Compound  Space group  Case  Method  Result
CrTa3  P4/mmm  +1% equibiaxial strain in (100)  r2SCAN  unit cell dimension c 6.665 Å; density ρ 14.94 g/cm³; mean NN distance 2.738 Å; smallest first-neighbour distance of chromium 2.692 Å; distance from chromium to the furthest atom in its first coordination sphere 2.692 Å; out-of-plane strain ε_⊥ for the (100) orientation -1.271 %
cristobalite-type BAsO4  -  -1.2% equibiaxial strain in (110)  rSCAN  computed E_g^dir 5.790 eV
Cd2SnSiBi4  I-4  -  PBEsol  N(E) within ~0.2 eV of E_F 0.089 states/eV per atom
Mo3SSe4Te  Cm  -  TASK  computed E_g^dir 1.566 eV